Calculated properties

crystal; space group; case; functional; result; observed
In₂GaP₂As; P3m1, #156; -; WC; computed energy gap between occupied and unoccupied states 0.016 eV; -
Co2NiRuSi8; Pmm2; -; r2SCAN; V/N 13.2 Å³/atom; -
Sn2GeS3Se3; P31m; -; PBE+D3(BJ); K_0 36 GPa; -
CaFe₂PAs; I4mm, #107; neutral vacant P site, 25-site supercell, all Δμ = 0 relative to the elemental phases; SevenNet-0 (machine-learned potential); defect formation enthalpy ΔH_f 3.40 eV; -
SrCaTi2O6; Fm-3m; -; PBEsol; "G_Hill 114.8 GPa; isotropic Young's modulus in the Voigt–Reuss–Hill (VRH) scheme 286.1 GPa"; -
TaAsP (100); C2/m, #12; 16.1 Å thick film; MACE-MPA-0+D3(BJ) (machine-learned potential); surface energy σ 2.00 J/m²; -
tetragonal SrZrO3; I4/mcm; -; PBE; computed E_g 3.57 eV; -
rutile titanium(IV) oxide (100); P4₂/mnm, #136; 11.6 Å thick film; WC; surface energy σ 0.92 J/m²; TiO2 (rutile, P42/mnm): mean surface energy = 2.2 J/m² (surface enthalpy)
Mg₅ZnO₆; Cm, #8; neutral vacant O site (site 5 of 6), 36-site supercell, all Δμ = 0 relative to the elemental phases; r2SCAN; defect formation enthalpy ΔH_f 6.26 eV; -
Al₃PAs₂ (010); Cc, #9; 11.9 Å thick film; revPBE; E_vac − E_VBM 5.36 eV; -
Ta₄BC; P4/mcc, #124; -; r2SCAN; near-Fermi-level density of states (DOS, window half-width ≈ 0.4 eV) 0.415 states/eV per atom; -
Hf₄S₇Se; P3m1, #156; P atom occupying a S lattice site (site 2 of 3), on 1 of 21 sublattice sites; PET-OMat-S+D3(BJ) (machine-learned potential); substitution energy E_sub 2.52 eV; -